Compound & Symmetry & System & Functional & Remark & Result \\
\hline
β-silicon nitride & - & Si–Si complex (Si_N–Si_N), charge +1, spin 1/2, on the N site with 3 Si at a mean 1.73 Å and the N site with 3 Si at a mean 1.73 Å, about C3 symmetry, nucleus: N with 3 Si at 1.72 Å, 6.01 Å from the atom with the most spin & hybrid DFT (HSE06) & this charge is never the stable one & isotropic ¹⁴N hyperfine coupling a 0.91 MHz; axial ¹⁴N hyperfine coupling b (A∥ = a + 2b) 0.18 MHz; quadrupole coupling eQVzz/h of ¹⁴N -1.92 MHz; field-gradient asymmetry η 0.00; net spin on the atom (in its Voronoi cell) 0.003 electrons; net p spin on the atom (in its PAW sphere) 0.002 electrons \\
wurtzite gallium nitride & - & vacancy–Mn complex (V_Ga–Mn_Ga), charge +1, spin 2, about C1 symmetry, nucleus: N with 3 Ga at 1.93 Å, 3.89 Å from the atom with the most spin & PBEsol on HSE06 geometries & a state with opposed spins is lower; the ground state is unsure & isotropic ¹⁴N hyperfine coupling a 6.11 MHz; axial ¹⁴N hyperfine coupling b (A∥ = a + 2b) 7.20 MHz; quadrupole coupling eQVzz/h of ¹⁴N 2.46 MHz; net spin on the atom (in its Voronoi cell) 0.641 electrons \\
zinc blende indium phosphide & No. 216 & vacancy–N complex (V_P–N_P), charge 0, spin 1/2, about C1 symmetry, nucleus: N with 4 In at 2.22 to 2.25 Å, part of the defect, 2.25 Å from the atom with the most spin & r2SCAN on HSE06 geometries & this charge is never the stable one; in a test radical the isotropic part was over 25% off the all-electron value & isotropic ¹⁴N hyperfine coupling a 46.6 MHz; axial ¹⁴N hyperfine coupling b (A∥ = a + 2b) 3.47 MHz \\
w-aluminum nitride & - & Zn–Si complex (Zn_Al–Si_Al), charge +1, spin 1/2, about C1 symmetry, nucleus: N with 3 Al at 1.90 to 1.91 Å and 1 Zn at 2.22 Å, with the most spin & r2SCAN on HSE06 geometries & in a test radical the isotropic part was over 25% off the all-electron value & isotropic ¹⁴N hyperfine coupling a 32.6 MHz; axial ¹⁴N hyperfine coupling b (A∥ = a + 2b) 26.2 MHz \\
theta-alumina & No. 12 & N–N complex (N_O–N_O), charge -1, spin 1/2, on the O site with 3 Al at a mean 1.79 Å and the O site with 3 Al at a mean 1.79 Å, about C2h symmetry, nucleus: N with 3 Al at 1.78 to 1.85 Å, part of the defect and with the most spin, mean of 2 alike & hybrid DFT (HSE06) & this charge is never the stable one & isotropic ¹⁴N hyperfine coupling a 40.4 MHz; axial ¹⁴N hyperfine coupling b (A∥ = a + 2b) 23.5 MHz; quadrupole coupling eQVzz/h of ¹⁴N 2.49 MHz; field-gradient asymmetry η 0.29; net spin on the atom (in its Voronoi cell) 0.468 electrons; net s spin on the atom (in its PAW sphere) 0.020 electrons \\
h-BN & P63/mmc & B on N's site next to Mg on B's site, at the measured lattice, charge 0, spin 1/2, about C1 symmetry, nucleus: N with 3 B at 1.45 Å, 3.09 Å from the atom with the most spin & PBEsol on HSE06 geometries & - & isotropic ¹⁴N hyperfine coupling a 3.49 MHz; axial ¹⁴N hyperfine coupling b (A∥ = a + 2b) 1.14 MHz; quadrupole coupling eQVzz/h of ¹⁴N 0.22 MHz; net spin on the atom (in its Voronoi cell) 0.022 electrons \\
cubic carbon (C) & No. 227 & N–Al complex (N_C–Al_C), charge -1, spin 1/2, about Cs symmetry, nucleus: N with 2 C at 1.41 Å and 1 Al at 1.71 Å, part of the defect, 1.99 Å from the atom with the most spin & PBEsol on HSE06 geometries & - & isotropic ¹⁴N hyperfine coupling a 102 MHz; axial ¹⁴N hyperfine coupling b (A∥ = a + 2b) 10.4 MHz; quadrupole coupling eQVzz/h of ¹⁴N 4.18 MHz; net spin on the atom (in its Voronoi cell) 0.199 electrons \\